InGa2NAs2 (Cm) / DFT-r2SCAN / D_calc 5.824 g/cm^3 / nearest-neighbor distance averaged over all atoms 2.180 Å / cell parameter a 12.77 Å / lattice constant b 3.804 Å / c-axis length 5.370 Å / cell angle beta (conventional cell) 113.9 °
NiTe (R-3m), +1% [1-100] uniaxial strain / HSE12s+SOC / density of states within about 0.2 eV of the Fermi energy 0.532 states/eV per atom / Fermi velocity averaged over the Fermi surface 6.402 10⁵ m/s
NiSc₂As (Amm2) / PET-OMat-S (machine-learned potential) / B_0 103 GPa
IrCsS₂ (R-3m) / DFT-r2SCAN / harmonic average of the effective mass of holes over crystal directions 0.795 m0